Formula  Space group  System  Theory  Remark  E<sub>vac</sub> − E<sub>CBM</sub> [eV]  measured
(11-20)-oriented In<sub>3</sub>P<sub>2</sub>As surface  P3m1, No. 156  slab thickness = 4.2 Å  HSE06@PBE  -  3.34  -
CaZrS3  Pnma  (010) surface, 3.7 Å film  DFT-PBEsol  -  4.08  -
(11-20)-oriented TiCs<sub>2</sub>PCl surface  P-6m2, No. 187  slab thickness = 6.4 Å  DFT (r2SCAN)  -  2.44  -
In<sub>2</sub>SeS  R3m, No. 160  2D sheet, layer count 1  DFT (r2SCAN)  doubtful  4.21  -
(001)-oriented B1 KH surface  -  slab thickness = 11.2 Å  revPBE  doubtful: the cell, or its vacuum, may be too small for this result  0.77  -
CdHgS2  Pmn21  (100) surface, 12.7 Å film  DFT-PBE  -  4.77  -
stishovite (SiO<sub>2</sub>)  P4<sub>2</sub>/mnm, No. 136  (001)-oriented surface, slab thickness = 12.1 Å  hybrid DFT (HSE06)  -  3.36  SiO2 (phase not stated): electron affinity 0.9 eV
rucklidgeite (Bi<sub>2</sub>PbTe<sub>4</sub>)  -  2D sheet, thickness of 2 layers  rev-vdW-DF2  -  4.60  -
M'-YTaO4  P2/c  (010) surface, 16.3 Å film  DFT-PBEsol  -  3.57  -
Ge5SSe2Te2  Cm  (010) surface, 8.0 Å film  DFT-PBEsol  -  4.14  -
(11-20)-oriented Pb<sub>5</sub>S<sub>4</sub>Se surface  R-3m, No. 166  slab thickness = 4.2 Å  DFT-PBEsol  -  3.13  -
GeSb<sub>2</sub>Se<sub>2</sub>Te<sub>2</sub>  R3m, No. 160  2D sheet, layer count 1  rev-vdW-DF2  doubtful  5.26  -
(100)-oriented HfO<sub>2</sub> surface  Pca2<sub>1</sub>, No. 29  slab thickness = 10.5 Å  PW91  -  2.82  HfO2 (phase not stated): electron affinity 2.7 eV
SnHfS<sub>2</sub>Se<sub>2</sub>  Pm, No. 6  2D sheet, layer count 1  hybrid DFT (HSE06)  doubtful  6.06  -
(11-20)-oriented ilmenite-type TaLiO<sub>3</sub> surface  -  slab thickness = 5.3 Å  HSE06@PBE  -  2.37  -
(110)-oriented Pb<sub>2</sub>SeTe surface  P4mm, No. 99  slab thickness = 6.3 Å  DFT (r2SCAN)  -  3.25  -
(100)-oriented Cd<sub>3</sub>SeS<sub>2</sub> surface  Imm2, No. 44  slab thickness = 8.4 Å  r²SCAN+D3(BJ)  -  4.18  -
Pb<sub>3</sub>Sn<sub>4</sub>GeSe<sub>8</sub>  -  2D sheet  DFT-PBE  doubtful  3.16  -
Sb<sub>4</sub>S<sub>3</sub>Se<sub>3</sub>  Pm, No. 6  2D sheet, thickness of 2 layers  PBE+D3(BJ)  -  4.13  -
Al5P3As2  Imm2  (100) surface, 5.9 Å film  DFT (r2SCAN)  -  5.13  -
(110)-oriented Al<sub>2</sub>PAs surface  Pmn2<sub>1</sub>, No. 31  slab thickness = 6.8 Å  PW91  -  3.85  -
BiSbTe3  R3m  sheet, 3 layers  PBE+D3(BJ)  doubtful  4.43  -
In2GaP2As  P3m1  (11-20) surface, 6.2 Å film  DFT (LDA)  -  4.84  -
(11-20)-oriented AlGa<sub>2</sub>As<sub>2</sub>Sb surface  P3m1, No. 156  slab thickness = 4.2 Å  optB88-vdW  -  3.66  -